According to ωB97X-D3(BJ), gaseous Hf(iPr)(NMe2)3⁺ (doublet, cation of: tris(dimethylamido)(isopropyl)hafnium) has a Hirshfeld charge q(Hf) of 0.71 e, a net charge on the isopropyl ligand from Hirshfeld population analysis of 0.38 e, a stockholder (Hirshfeld) charge on each dimethylamido ligand of -0.02 e, a Hirshfeld spin on Hf of 0.14, a Hirshfeld spin population on the iPr ligand of 0.83 and a Hirshfeld spin population summed over the atoms of each NMe2 ligand of 0.01.